Computed values

Ti₂TeSe₆ (C2/m) / r2SCAN+SOC (remark: The undoped crystal's own electrons and holes change the coefficient by 10 μV/K or more up to 10¹⁹ per cm³ at 300 K, up to 10²⁰ at 600 K and up to 10²⁰ at 900 K, and the second set's often at heavier doping and lower temperature too. Those values hang on the gap, and on giving electrons and holes the same relaxation time. r2SCAN usually makes a gap too narrow. HSE06 gives these bands a gap of 0.38 eV) / relaxation-time-normalized conductivity at room temperature (undoped, third-highest principal value): 0.17 ×10¹⁸ per Ω m s / relaxation-time-normalized conductivity at 600 K (undoped, third-highest principal value): 0.76 ×10¹⁸ per Ω m s / relaxation-time-normalized conductivity at 900 K (undoped, third-highest principal value): 1.6 ×10¹⁸ per Ω m s
VO₂ (C2/m), absolute temperature 600 K / r2SCAN+U / frequency below which phonons contribute 50% of κL: 110 cm^-1 / frequency below which phonons contribute 90% of κL: 321 cm^-1
TaRu3 (I4/mmm) / DFT (r2SCAN) / F_vib including zero-point energy at 50 K: 28 meV per atom / F_vib including zero-point energy at 100 K: 24 meV per atom / F_vib including zero-point energy at 200 K: 5 meV per atom / F_vib including zero-point energy at 298 K: -26 meV per atom / F_vib including zero-point energy at 600 K: -163 meV per atom / F_vib including zero-point energy at 1000 K: -405 meV per atom
β-SiC, absolute temperature 600 K / DFT (r2SCAN) / cubic force at classical thermal amplitudes (% of harmonic): 14 / percent 4-phonon contribution to τ⁻¹ of heat-carrying phonons: 4 / percent of lattice heat conduction due to interband phonon tunneling: 1